Formula  Symmetry  Case  measured  Functional  Remark  Heat of formation [eV/atom]
InBa2SbO6  P4/mmm  -  -  DFT (PBE)  doubtful: it includes the strain energy of another functional's geometry  -2.12
Ga2AlN3 (gallium aluminum nitride)  P3m1  P3m1 site ordering, fraction of unlike pairs = 33%  -  DFT (PBE)  doubtful: it includes the strain energy of another functional's geometry  -0.79
Pb2ZrNbO6  P4/mmm  -  -  DFT (PBE)  doubtful: it includes the strain energy of another functional's geometry  -2.18
HfMoSi  F-43m  -  -  DFT (PBE)  -  0.35
GeInGa3Te7  P3m1  -  -  rev-vdW-DF2  doubtful: it includes the strain energy of another functional's geometry  -0.16
Pd-Pb compound Pd2Pb  P63/mmc  -  -  PET-MAD-S 1.6 (machine-learned potential)  -  -0.15
Mg-Cu-Cd compound Mg2CuCd  Fm-3m  -  -  DFT (PBEsol)  -  -0.06
CoRu2NiSi4  Pm  -  -  DFT (PBEsol)  doubtful: it includes the strain energy of another functional's geometry  -0.59
NdIr3B2 (neodymium iridium boride)  P6/mmm  -  -  MACE-MPA-0 (machine-learned potential)  -  -0.64
ordered In0.25Ga0.75S  P3m1  -  -  PBE+D3(BJ)  -  -0.68
BiVO4 (bismuth vanadium oxide)  Cmmm  -  -  rSCAN  doubtful: it includes the strain energy of another functional's geometry  -1.81
Ni-Cu-In compound NiCu7In4  P-3m1  -  -  DFT (PBEsol)  -  0.02
PbNi3S4 (lead nickel sulfide)  Pmmm  -  -  DFT (PBEsol)  -  -0.33
NiRu5Ge3Si3  Imm2  -  -  DFT-LDA  doubtful: it includes the strain energy of another functional's geometry  -0.35
Li-In-Ga-Bi compound Li4In2GaBi  R-3m  -  -  DFT (PBEsol)  -  -0.31
V2Li3SbO6  C2/m  -  -  r2SCAN meta-GGA  doubtful: it includes the strain energy of another functional's geometry  -2.13
CrCa2OF6  Cc  -  -  PBE+U  -  -3.46
PtHfS2Se2  P-3m1  -  -  PBE+D3(BJ)  -  -0.89
NiAs-type MgS  -  -  MgS (Fm-3m): formation enthalpy -346 kJ/mol (298.15 K)  DFT (PBEsol)  -  -1.47
Hf3NbSe2Te6  P3m1  -  -  rev-vdW-DF2  -  -0.71
NbTa2C2Si  I4mm  -  -  PW91  doubtful: it includes the strain energy of another functional's geometry  -0.35
ordered CoGe0.5Si0.5  Pmn21  -  -  DFT (PBEsol)  -  -0.44
Heusler SnMgNi2  -  -  -  DFT (PBEsol)  -  -0.30
GeSiCSn  Pmm2  -  -  r2SCAN meta-GGA  -  0.44